DFT results

crystal  symmetry  method  remark  result  experimental value
ScSe  P63/mmc, no. 194  PBEsol  -  heat of formation -1.69 eV/atom  -
Mo4N3Ti  P21/m, no. 11  r2SCAN  -  crystal density 8.60 g/cm^3; DOS(EF) 0.47 per eV per atom  -
GeHgRb2Te6Zn2  C2/c, no. 15  r2SCAN  -  K0 22 GPa  -
AgMn3Te4Tl  Ima2, no. 46  r2SCAN+rVV10  -  heat of formation -0.44 eV/atom  -
PrRbSe4Si  P21, no. 4  r2SCAN+rVV10  -  heat of formation -1.46 eV/atom  -
metacinnabar (HgS)  -  r2SCAN  -  heat of formation -0.21 eV/atom  formation enthalpy = -53.6 kJ/mol (metacinnabar, 298 K)
O4RaSc2  Pnma, no. 62  r2SCAN with independent particles and HSE06's gap  -  Abbe number 37.4  -
AgAsGeSe3(001) surface  Cc, no. 9  r2SCAN  perhaps lowered by a distortion  γ_surf 0.33 J m⁻²  -
Al2KNaTe4  P4/mcc, no. 124  r2SCAN  -  magnetic moment per atom 0.00 Bohr magnetons per atom  -
MgSb2Zn  Pca21, no. 29  r2SCAN  -  shear modulus 23 GPa; elastic modulus (E) 59 GPa  -
N2TiZn  P3m1, no. 156  r2SCAN  -  crystal density 5.54 g/cm^3; E_coh 4.95 eV/atom  -
LaThSc2Bi2Sb2  R-3m  r2SCAN  -  magnetic moment per atom 0.00 Bohr magnetons per atom  -